Q: What does DD-r2SCANH with spin-orbit coupling give for Cu1 Ga1 Mg2 Se4 (#82)?
A: The difference between the lowest direct and fundamental band gaps (E_dir − E_g) in DD-r2SCANH is 0.00 eV.

Q: What does r2SCAN+rVV10 give for B4 Ca1 Fe4 (#86)?
A: The computed E_g is 0.00 eV.

Task: estimate the r2SCAN+rVV10, an upper bound result for hexagonal zinc telluride (#186).
Answer: polar well depth 222.0 meV/atom

Q: What does DFT-r2SCAN give for Hg1 Zr2 (#139)?
A: The net magnetic moment μ is 0.00 Bohr magnetons per atom.

Q: What does r2SCAN, from the optical spectrum give for bismuth ruthenate pyrochlore?
A: The Drude plasma frequency is 1.69 eV.

Q: What does r2SCAN+rVV10 give for AgCdInSe3 (I-42d)?
A: The shear modulus μ is 13 GPa and the modulus of elasticity is 36 GPa.

Task: estimate the DFT-r2SCAN result for a (0001) slab of O6 Sc3 Ti1 (#148).
Answer: ionization potential 2.94 eV

Task: estimate the DFT-r2SCAN result for a (001) slab of N4 Sc3 Ti2 (#12).
Answer: E_vac − E_F 3.77 eV

Task: estimate the DFT-r2SCAN result for CuPt-ordered GaAlAs2 (R3m).
Answer: electron effective mass m* 0.10 m_0

Task: estimate the DFT-r2SCAN result for P2 Pd6 Sr1 (#205).
Answer: ratio of the two largest principal plasma energies (smaller/larger) 1, solar absorption efficiency of a flat surface 47 %, light transmittance τ_v of a layer of thickness 10 nm under daylight illumination 32 %, negative of the ratio of the real to the imaginary part of the permittivity at 532 nm 0.00, R(532 nm) 45 % and 532 nm reflectivity contrast between light polarizations 0 points

Task: estimate the DFT-r2SCAN result for Nb3N2 (Immm).
Answer: net magnetic moment μ 0.00 Bohr magnetons per atom

Q: What does DFT-HSE06 give for KAuSe (Cmcm)?
A: The computed E_g is 2.80 eV.

Q: What does HSE06+D3 give for Br2 H1 Sc1 (#194)?
A: The volume is 18.4 Å³/atom.

Task: estimate the DFT-r2SCAN result for Ge7 O20 Ti3 (#65).
Answer: computed E_g 2.06 eV

Task: estimate the DFT-r2SCAN result for Co3 Pd8 (#12).
Answer: shear modulus μ 61 GPa and modulus of elasticity 164 GPa

Q: What does Boltzmann transport with scattering in proportion to the density of states (r2SCAN's bands fitted to HSE06's, with spin-orbit coupling) give for Ge8Se7S (P-1) (temperature: 600, bands: hse06, doping: 19)?
A: The n-type Seebeck coefficient S (10¹⁹ cm⁻³, 600 K, DOS-proportional scattering) is -346 μV K⁻¹ and the thermoelectric power for 10¹⁹ holes/cm³ at 600 K in the DOS scattering model is 360 μV K⁻¹.

Task: estimate the r2SCAN, for the best-conducting or the mean polarisation result for TaNi6In (P4/mmm) (remark: above a zero of ε1 at 0.30 eV that is too damped to count).
Answer: energy of the lowest-lying plasmon mode for the most conducting or the mean polarization 14.91 eV

Q: What does DFT-r2SCAN give for Lu1 Sn1 Zn1 (#194)?
A: The E_f is -0.55 eV per atom.

Q: What does linear response in r2SCAN give for Al5 Cu1 (#63) (spin-orbit: if heavy)?
A: The λ is 0.35.

Q: What does DFT-PBEsol give for Cu1 Ga1 Se4 Sn1 (#82) (temperature: 300)?
A: The maximum directional κ_lat at T = 300 K from the phonon BTE with PBEsol force constants is 4.42 W/(m K), the κ_l,avg (300 K, isotopically pure, BTE, PBEsol) is 4.23 W/(m K), the four-phonon scattering fraction for heat-carrying phonons at 300 K (BTE, PBEsol) is 10.1 %, the phonon mean free path at 50% cumulative lattice thermal conductivity at 300 K (BTE, PBEsol) is 62.8 nm, the a-axis lattice thermal conductivity at 300 K (BTE, PBEsol) is 4.01 W/(m K) and the κ_L along b at 300 K (BTE, PBEsol) is 4.01 W/(m K).

Q: What does DFT-r2SCAN give for beta-SrSi2 (I41/amd)?
A: The calculated density is 3.50 g/cm³, the energy relative to the most stable decomposition products is 11 meV/atom, the cohesive energy E_c is 4.12 eV per atom and the N(E_F) is 0.28 per eV per atom.
When SrSi2 (I41/amd) is measured, the density is 3.51 g/cm³ (α-ThSi2 type, high-pressure high-temperature synthesised form, X-ray diffraction).

Task: estimate the Meep, on r2SCAN result for N1 Sc2 (#227).
Answer: wire-grid polarisation extinction ratio for 365 nm light 11.9 dB and pass-axis transmittance of the wire grid at 365 nm 66 %

Q: What does DFT-r2SCAN give for ordered Mg0.25Cd0.5Zn0.25O (#74)?
A: The shear modulus μ is 65 GPa and the modulus of elasticity is 172 GPa.

Task: estimate the DFT-r2SCAN result for Al2 Ge3 Y2 (#12).
Answer: calculated density 5.01 g/cm³, energy relative to the most stable decomposition products 16 meV/atom, cohesive energy E_c 4.49 eV per atom and N(E_F) 0.55 per eV per atom